DFT results

GGA-PBEsol gives As substituting for Si (site 2 of 2) in CaPd3Si2 [Imm2] (1 in 12) a density of states within about 0.4 eV of the Fermi level of 0.376 states/eV per atom.

BEEF-vdW predicts that substitutional gallium on the platinum site in Pt2NiAl3 [#115] (1-in-8 replacement) has a density of states within about 0.4 eV of the Fermi level of 0.528 states/eV per atom.

r²SCAN gives substitutional zinc on the aluminum site in Ru3CuAl4 [#123] (25% Zn doping) a density of states within about 0.4 eV of the Fermi level of 0.570 states/eV per atom.

rMS-RPBEl predicts that substitutional selenium on the sulfur site in Ti7As2S2 [#44] (1-in-6 replacement) has a density of states within about 0.4 eV of the Fermi level of 0.634 states/eV per atom.

MS-PBEl gives Zr5Al2Sb [#69] a density of states within about 0.4 eV of the Fermi level of 1.079 states/eV per atom.

r²SCAN gives a neutral nickel-on-zirconium antisite defect (6-fold site) in Zr10NiSnSb4 [#5] (32-site supercell) a density of states within about 0.4 eV of the Fermi level of 0.854 states/eV per atom.

optB88-vdW gives substitutional iridium on the niobium site (6-fold site) in Nb3Si2 [#127] (8.33% Ir doping) (remark: doubtful: the average over energy may be far from the value at the Fermi level itself, and can even change the other way) a density of states within about 0.4 eV of the Fermi level of 0.601 states/eV per atom.

DFT-LDA predicts that Co2PtAl4 [#12] has a density of states within about 0.4 eV of the Fermi level of 0.412 states/eV per atom.

r²SCAN+SOC gives a neutral vacancy on the molybdenum sublattice (site 1 of 2) in Mo2Ir5Pt [#38] (32-site supercell) a density of states within about 0.4 eV of the Fermi level of 0.644 states/eV per atom.

optB86b-vdW gives Ni2Ge (dinickel germanide) [#194] a density of states within about 0.4 eV of the Fermi level of 0.566 states/eV per atom.

HSE predicts that W substituting for Mo in Mo2RhCo [P4/mmm] (1 in 16) has a density of states within about 0.4 eV of the Fermi level of 0.429 states/eV per atom.

r²SCAN gives Nb2W2MoC5 [#156] a density of states within about 0.4 eV of the Fermi level of 0.407 states/eV per atom.

r²SCAN+D3(BJ) predicts that a neutral tantalum-on-niobium antisite defect (site 1 of 5) in TaNb5V2C4 [#6] (24-site supercell) has a density of states within about 0.4 eV of the Fermi level of 0.411 states/eV per atom.

r²SCAN-L gives LuCu2Si2 [I4/mmm] a density of states within about 0.4 eV of the Fermi level of 0.214 states/eV per atom.

HSE gives a neutral iridium-on-platinum antisite defect in W2Ir9Pt [#123] (48-site supercell) a density of states within about 0.4 eV of the Fermi level of 0.464 states/eV per atom.

optB88-vdW predicts that TiRh4Al3 [P4/mmm] has a density of states within about 0.4 eV of the Fermi level of 0.566 states/eV per atom.